* orthorhombic antimony triselenide (No. 62), point defect Al$_\text{Sb}$, on the 4c site with 5 Se neighbours at a mean 2.84 Å: DD-RSH-CAM Al–Se nearest-neighbour bond length for charge 0 2.37 Å, Al off-site displacement, q = 0 0.63 Å